DFT results

Measurements on BeSe (F-43m) find a = 5.14 Å (cF8) and a density of 4.315 g/cm³ (sphalerite). According to PBEsol, zinc-blende beryllium selenide [F$\bar{4}$3m, No. 216] has a lattice parameter a of 5.135 Å, a mass density of 4.317 g/cm³, an average nearest-neighbor distance of 2.223 Å and a shortest Be–X distance (X any atom) of 2.223 Å.
At the PBEsol level, AgInV$_{2}$O$_{6}$ [P4/mmm, No. 123] shows a lattice parameter a of 3.758 Å, a c of 7.554 Å, a mass density of 6.547 g/cm³, an average nearest-neighbor distance of 2.027 Å, a min. V–1NN distance of 1.841 Å and a longest V–neighbour distance in the first coordination sphere of 1.936 Å.